Simulation summary

- tetragonal GeSiC (I4₁md): r2SCAN density of states within about 0.2 eV of the Fermi level 0.094 states/eV per atom
- trigonal Y₃AsS₂ (10-10) (P-3m1), t_film = 10.2 Å: LDA density of states within about 0.2 eV of the Fermi level 0.527 states/eV per atom
- cubic MgSc₂Ir (110) (Fm-3m), t_film = 7.0 Å: HSE06 density of states within about 0.2 eV of the Fermi level 0.689 states/eV per atom
- tetragonal La₃Zn₂Al (110) (P4/mmm), t_film = 10.4 Å: BEEF-vdW density of states within about 0.2 eV of the Fermi level 0.986 states/eV per atom
- MnFe3Ni (I4mm): PBEsol density of states within about 0.2 eV of the Fermi level 1.574 states/eV per atom, spin polarisation near the Fermi level -23.36 %, elastic constant C11 200.2 GPa, elastic constant C12 201.6 GPa, elastic constant C13 193.0 GPa, elastic constant C33 219.9 GPa
- hexagonal V₃Zn₃Al (0001) (P6₃/m), t_film = 10.9 Å: BLYP density of states within about 0.2 eV of the Fermi level 0.798 states/eV per atom
- tetragonal CoAu₈ (100) (I4/mmm), t_film = 4.3 Å: r2SCAN (remark: not the ground state; doubtful) density of states within about 0.2 eV of the Fermi level 0.393 states/eV per atom, spin polarisation near the Fermi level -16.28 %, largest spin moment on one atom 2.415 μB
- monoclinic V₂TaNb₂C₅ (C2/m): r2SCAN+rVV10 density of states within about 0.2 eV of the Fermi level 0.341 states/eV per atom
- tetragonal ordered Hf₀.₂Zr₀.₈Zn (110) (P4/mmm), t_film = 7.0 Å: SOGGA density of states within about 0.2 eV of the Fermi level 1.046 states/eV per atom
- hexagonal Nb₂CuAl₃ (10-10) (P6₃/mmc), t_film = 4.4 Å: mBEEF density of states within about 0.2 eV of the Fermi level 0.824 states/eV per atom
- tetragonal CeCoGe₃ (100) (I4mm), t_film = 8.5 Å: optPBE-vdW density of states within about 0.2 eV of the Fermi level 1.489 states/eV per atom, spin polarisation near the Fermi level 20.71 %, largest spin moment on one atom 0.688 μB
- monoclinic IrNi₅ (010) (Cm), t_film = 3.8 Å: HSE06 density of states within about 0.2 eV of the Fermi level 0.170 states/eV per atom, spin polarisation near the Fermi level -8.11 %, largest spin moment on one atom 1.244 μB